First-principles data

Compound	Space group	Method	Remark	Energy of formation [eV per atom]
MoWCSi	Pmm2, no. 25	MS2	doubtful: it includes the strain energy of another functional's geometry	0.2